Simulation summary

an As dangling bond (backed by two Ga and one In) with added F near the interface of Al2O3 on In0.5Ga0.5As(110), 1.0 Å into the In0.5Ga0.5As from interface 2, the lower (110) face of In0.5Ga0.5As against Al2O3 | HISS (remark: one site in one model; shallow levels aren't counted; a lower structure may be missing; the passivant also bonds to other atoms; the passivant doesn't stay bonded at the defect; the defect moves or rebonds away from this site) | lowest-energy charge state with the Fermi level at the In0.5Ga0.5As valence band edge 0.00 e | stable defect charge state at E_F = E_C of In0.5Ga0.5As -2 e